First-principles data

Q: What does r2SCAN-D4//ωB97X-D3(BJ) give for the gas-phase ion-pair formation e⁻ + AcOtBu → OtBu⁻ + CH3CO⁺ + e⁻ (parent molecule: tert-butyl acetate) (remark: not checked against measurements)?
A: The thermochemical reaction threshold ΔE(0 K) is 9.34 eV.

Q: What does r2SCAN-D4//ωB97X-D3(BJ) give for ion-pair production in the gas phase (e + CH3CCl3 → CH3CCl2⁺ + Cl⁻ + e) (parent molecule: 1,1,1-trichloroethane) (remark: not checked against measurements)?
A: The thermochemical reaction threshold ΔE(0 K) is 7.03 eV.

Q: What does ωB97M-V//ωB97X-D3(BJ) give for gas-phase dissociative attachment (e + C2H5Br → CH3 + CH2Br⁻) (parent molecule: bromoethane) (remark: not checked against measurements)?
A: The thermochemical reaction threshold ΔE(0 K) is 2.94 eV.

Q: What does PBE0-D3(BJ)//ωB97X-D3(BJ) give for the gas-phase dissociative ionization e⁻ + BF3(PMe3) → BF2(PMe3) + F⁺ + 2 e⁻ (remark: not checked against measurements)?
A: The thermochemical reaction threshold ΔE(0 K) is 24.12 eV.

Task: estimate the r2SCAN-D4//ωB97X-D3(BJ) result for the gas-phase dissociative ionization e⁻ + ZrEt4 → ZrEt3⁺ (rearranged) + C2H5 + 2 e⁻ (remark: not checked against measurements).
Answer: thermochemical reaction threshold ΔE(0 K) 7.60 eV

Q: What does r2SCAN-D4//ωB97X-D3(BJ) give for the gas-phase dissociative electron attachment e⁻ + RuO2F2 → RuO2F⁻ + F (remark: not checked against measurements)?
A: The thermochemical reaction threshold ΔE(0 K) is 0.61 eV.

Q: What does PBE0-D3(BJ)//ωB97X-D3(BJ) give for the gas-phase dissociative ionization e⁻ + Ge(SiMe3)Cl3 → Ge(SiMe3)Cl2⁺ + Cl + 2 e⁻ (remark: not checked against measurements)?
A: The thermochemical reaction threshold ΔE(0 K) is 10.81 eV.

Task: estimate the CCSD(T)//ωB97X-D3(BJ) result for e + Mg(SiH3)Cl → Cl + Mg(SiH3)+ + 2e (dissociative ionization, gas phase) (remark: not checked against measurements).
Answer: thermochemical reaction threshold ΔE(0 K) 11.33 eV